First-principles data

Compound, Case, Method, Remark, Stable charge state across the a-InGaZn₄O₇ band gap [e]
Ge on Zn's site with added H near the interface of amorphous HfO2 on amorphous InGaZn4O7, 1.7 Å into the amorphous InGaZn4O7 from interface 1, DFT-HSE06, one site in one model; shallow levels aren't counted, 3
B_i near the a-Al₂O₃/a-InGaZn₄O₇ interface, "1.2 Å deep in the amorphous InGaZn₄O₇ measured from interface #1, number of O bonds 3 for charge +3 e and 3 for charge +1 e", HISS, one site in one model; shallow levels aren't counted; its depth differs with its charge, 3